{"compound": "Lu2WO6", "space_group": "P2/c", "system": "(001) surface, ending in half a plane of Lu over 2 O", "method": "DFT (r2SCAN)", "position of filled surface states above the valence band edge [eV]": 0.40, "tensile surface stress τ averaged over in-plane directions [N/m]": 1.3}